Simulation summary

Calculations on copper magnesium indium selenide (CuMg2InSe4) in No. 82 (temperature: 300) with r²SCAN yield a lattice thermal conductivity along c at 300 K by the Boltzmann equation in r2SCAN of 5.74 W/(m K) and a rise in the lattice thermal conductivity in r2SCAN at 300 K with one isotope of each element of 1.36 %.
With r²SCAN, we obtain for the (10-11) surface of Ta2Fe3Ge in P63/mmc a surface energy of 2.7 J/m2.
Calculations on bismuth copper telluride (BiCuTe2) in No. 62 with r2SCAN+rVV10 yield a bulk modulus of 42 GPa.
Calculations on MgZnTe2 in P-4m2 with derived from AMSET without the carriers' screening of phonons (r2SCAN's bands fitted to HSE06's, with spin-orbit coupling), and from the phonons' Boltzmann equation (r2SCAN+rVV10) yield a peak figure of merit with electrons at 600 K for the lattice scaled from 300 K of 0.067.
With r2SCAN, of the electrons alone, at long wavelengths, we obtain for cesium lead selenide (Cs6PbSe4) in No. 186 a birefringence of 0.017 and a refractive index of 2.038.
With r²SCAN, we obtain for intermetallic ZrMoMn in No. 74 a volume of 17 Å³/atom.
Calculations on Na4PbO4 in Cmcm with r²SCAN yield a volume of 16 Å³/atom.
Calculations on scandium titanium arsenide (ScTiAs) in No. 129 with r2SCAN+rVV10 yield a formation energy of -1.1 eV/atom.
Calculations on ordered AlSb0.5P0.5 in No. 122 with HSE06+D3 yield a formation energy of -0.4 eV/atom.
With r2SCAN+rVV10, we obtain for the (0 0 1) facet of cesium palladium sulfide (Cs2Pd3S4) in No. 69 a surface energy of 0.2 J/m2.
With r²SCAN, we obtain for the (101) surface of YPt2Si in Pnma a surface energy of 1.4 J/m2.
With HSE06, with r2SCAN's spin-orbit correction, we obtain for rubidium sodium tin telluride (RbNaSnTe5) in No. 140 a theoretical band gap in the photodiode of 0.77 eV.
Calculations on Sc2(SeO3)3 in No. 176 with DD-r2SCANH with spin-orbit coupling yield an excess of the least direct gap over the band gap by DD-r2SCANH of 0.11 eV.
With r²SCAN, we obtain for perovskite PbRuO3(0 1 1) surface in No. 62 a work function of 4.1 eV.
Calculations on SmTmO3 in Pnma with PBE0, of the electrons alone, at long wavelengths yield a birefringence of 0.061 and a refractive index of 1.981.
Calculations on hafnium aluminum oxide (Hf3AlO) in No. 63 with r²SCAN yield a formation energy of -1.3 eV/atom.
With r2SCAN with independent particles and HSE06's gap, at 589 nm, we obtain for Ga2TeS2 in No. 109 a birefringence at 589 nm, if that lies below the direct gap of 0.009 and a refractive index at 589 nm, if that lies below the direct gap of 2.61.
With r²SCAN, we obtain for barium manganese telluride (Ba2MnTe3) in No. 62 a largest atomic moment of 4.32 μB, a magnetisation of 0.00 T and a lead of parallel spins over the best other order of -31 meV per magnetic atom.
With rev-vdW-DF2, we obtain for yttrium carbide (Y3C) in No. 71 a density of 4.63 g/cm³, an energy above competing phases of 57 meV/atom and a states at Fermi level of 1.39 per eV per atom.
With r²SCAN, we obtain for the (1 1 -1) facet of manganese iron silicide (MnFeSi2) in No. 4 a surface energy of 2.0 J/m2.
Calculations on chalcopyrite CuAlS2 in No. 122 with TASK yield a theoretical excess of the least direct gap over the band gap in TASK of 0.00 eV.
With r²SCAN, we obtain for the (3 0 1) facet of scandium zirconium oxide (Sc4ZrO) in No. 15 a work function of 3.1 eV.
With r²SCAN, we obtain for Pr2O2(CO3) in No. 42 a volume of 14 Å³/atom.
With HSE06+D3, we obtain for magnesium chromium oxide (MgCrO4) in No. 63 a formation energy of -2.0 eV/atom. When MgCrO4 (phase not stated) is measured, the formation enthalpy is -318.3 kcal/mol.